| Crystal | Space group | System | Theory | Remark | me* [m_0] |
|---|---|---|---|---|---|
| In₃GaTe₄ | I422, no. 97 | +4.5% biaxial strain in the (001) plane | PBE | doubtful: the gap is so narrow that the bands may be inverted | 0.31 |
| Sc₂In₂AlN₅ | Imm2, no. 44 | +6.75% shear strain between [100] and [010] | PBE | - | 0.17 |
| MgSnO2 | P4mm | - | revTPSS | - | 0.63 |
| wurtz-stannite Li₂CdSnS₄ | - | -1.5% biaxial strain in the (010) plane | PBE | - | 0.28 |
| HfZr4O10 | R-3m | - | PBE | - | 0.87 |
| alpha-MgSO₄ | - | - | LDA | - | 0.50 |
| Cs₂LiSbI₆ | Fm3̄m, no. 225 | -0.75% biaxial strain in the (001) plane | r2SCAN | - | 0.36 |
| NaLiS₂ | P6₃/mmc, no. 194 | +1.6% uniaxial strain along [1-100], other dimensions held | PBE | - | 0.39 |
| Sr₂HfSnO₆ | I4/m, no. 87 | - | PBE | - | 0.38 |
| ScGe₂SbTe₅ | P3m1, no. 156 | - | rev-vdW-DF2 | doubtful | 0.22 |
| AuAlF₄ | Cmmm, no. 65 | on the lattice of AgAlF4 | PBEsol | - | 0.67 |
| MgZn₃O₄ | P3m1, no. 156 | -1.2% biaxial strain in the (0001) plane | PBEsol | doubtful: the differences between the cells may be largely numerical noise or rounding | 0.20 |